## BaCo2Si (space group P63/mmc)
DFT-PBEsol results
electronic density of states near the Fermi level (within about 0.2 eV): 1.268 states/eV per atom
spin polarisation of the electronic states near the Fermi level: -52.00 %
maximum site-projected spin moment: 0.783 μB
magnetocrystalline anisotropy energy (positive for an easy axis): -0.040 meV/atom
MAE density (easy axis if positive): -0.333 MJ/m³
orbital magnetic moment of the most magnetic element: 0.030 μB

## SrMoPO2 (space group P4/mmm)
optB86b-vdW+U results
electronic density of states near the Fermi level (within about 0.2 eV): 0.319 states/eV per atom

## TiTa4Mo (space group F-43m)
DFT (LDA) results
electronic density of states near the Fermi level (within about 0.2 eV): 1.293 states/eV per atom

## tetragonal cerium iron nickel nitride Ce2FeNiN (space group No. 123)
PBEsol+SOC results
electronic density of states near the Fermi level (within about 0.2 eV): 2.128 states/eV per atom

## orthorhombic Ag2GeSiTe4 (space group No. 42), +2% uniaxial strain along [001]
DFT-PBEsol results
electronic density of states near the Fermi level (within about 0.2 eV): 0.059 states/eV per atom
strain energy: 0.784 meV/atom
σ_uniaxial (tensile > 0): 0.452 GPa

## tetragonal V5Ru3 intermetallic (space group No. 123)
DFT-r2SCAN results
electronic density of states near the Fermi level (within about 0.2 eV): 1.042 states/eV per atom
Hill-averaged shear modulus G_H: 100.3 GPa
E_VRH: 266.2 GPa
single-crystal elastic constant C11: 396.2 GPa
single-crystal elastic constant C12: 210.5 GPa
single-crystal elastic constant C13: 168.2 GPa

## tetragonal Ti4Mn3Fe intermetallic (space group No. 123)
DFT-r2SCAN results
electronic density of states near the Fermi level (within about 0.2 eV): 0.938 states/eV per atom

## TiPt4Cu (space group F-43m), on the lattice of TiCo4Cu
DFT (LDA) results
electronic density of states near the Fermi level (within about 0.2 eV): 0.522 states/eV per atom

## tetragonal Ba2PVN4 (space group No. 99)
DFT-PBEsol results
electronic density of states near the Fermi level (within about 0.2 eV): 0.261 states/eV per atom
spin polarisation of the electronic states near the Fermi level: -0.61 %
maximum site-projected spin moment: 0.681 μB

## tetragonal Pt4Ru5 intermetallic (space group No. 139), on the lattice of Ag4Ru5
DFT-r2SCAN results
remark: doubtful: the k-mesh, or the interpolation on it, may be too coarse
electronic density of states near the Fermi level (within about 0.2 eV): 1.208 states/eV per atom

## TiNbV2N4 (space group P4/mmm), +2% biaxial strain in the (110) plane, other dimensions held
DFT-r2SCAN results
electronic density of states near the Fermi level (within about 0.2 eV): 0.737 states/eV per atom
strain energy: 16.53 meV/atom
avg. in-plane stress (+ = tension): 13.70 GPa

## monoclinic Ge2Sn3C3 (space group No. 6), -0.75% uniaxial strain along [100]
DFT-PBEsol results
electronic density of states near the Fermi level (within about 0.2 eV): 0.071 states/eV per atom
strain energy: 0.380 meV/atom
σ_uniaxial (tensile > 0): -0.865 GPa

## tetragonal Fe5CoRh2 intermetallic (space group No. 139), -1.5% biaxial strain in the (001) plane
DFT-r2SCAN results
electronic density of states near the Fermi level (within about 0.2 eV): 0.285 states/eV per atom
spin polarisation of the electronic states near the Fermi level: -9.56 %
maximum site-projected spin moment: 3.187 μB
strain energy: 5.321 meV/atom
avg. in-plane stress (+ = tension): -4.486 GPa

## trigonal Ag2CuIn intermetallic (space group No. 156), at 4 GPa
DFT-PBEsol results
remark: doubtful
electronic density of states near the Fermi level (within about 0.2 eV): 0.266 states/eV per atom

## tetragonal Ir3Ni intermetallic (space group No. 123), on the lattice of Pt3Ni
AM05 results
electronic density of states near the Fermi level (within about 0.2 eV): 1.327 states/eV per atom
average band velocity magnitude at E_F: 3.580 10⁵ m/s

## trigonal lutetium titanium tin nitride Lu3TiSn2N2 (space group No. 156)
DFT-HSE06 results
electronic density of states near the Fermi level (within about 0.2 eV): 0.343 states/eV per atom

## tetragonal MgHfPtZn intermetallic (space group No. 131), +3.6% biaxial strain in the (001) plane
WC results
electronic density of states near the Fermi level (within about 0.2 eV): 0.441 states/eV per atom

## trigonal SnHg2STe2 (space group No. 156)
SG4 results
electronic density of states near the Fermi level (within about 0.2 eV): 0.067 states/eV per atom
Hill-averaged shear modulus G_H: 11.82 GPa
E_VRH: 31.77 GPa
single-crystal elastic constant C11: 66.55 GPa
single-crystal elastic constant C12: 44.18 GPa
single-crystal elastic constant C13: 14.89 GPa

## monoclinic MnCoFe2Ni2 intermetallic (space group No. 10), on the lattice of MnCoPt2Ni2
BLYP results
electronic density of states near the Fermi level (within about 0.2 eV): 1.132 states/eV per atom
spin polarisation of the electronic states near the Fermi level: -51.00 %
maximum site-projected spin moment: 3.189 μB

## orthorhombic Mn2CoPt2Pd3 intermetallic (space group No. 38)
DFT-r2SCAN results
electronic density of states near the Fermi level (within about 0.2 eV): 0.497 states/eV per atom
spin polarisation of the electronic states near the Fermi level: -25.90 %
maximum site-projected spin moment: 4.053 μB

## trigonal AuAgCo2In2 intermetallic (space group No. 156)
DFT-PBEsol results
electronic density of states near the Fermi level (within about 0.2 eV): 0.802 states/eV per atom
spin polarisation of the electronic states near the Fermi level: -40.37 %
maximum site-projected spin moment: 0.977 μB

## tetragonal Ce3Ni2B2N3 (space group No. 139), +1% biaxial strain in the (001) plane, other dimensions held
DFT-r2SCAN results
electronic density of states near the Fermi level (within about 0.2 eV): 1.020 states/eV per atom
strain energy: 3.468 meV/atom
avg. in-plane stress (+ = tension): 3.971 GPa

## monoclinic TiWPtCu intermetallic (space group No. 6)
DFT-r2SCAN results
electronic density of states near the Fermi level (within about 0.2 eV): 0.594 states/eV per atom

## Pd8Tl (space group I4/mmm)
DFT-r2SCAN results
electronic density of states near the Fermi level (within about 0.2 eV): 1.167 states/eV per atom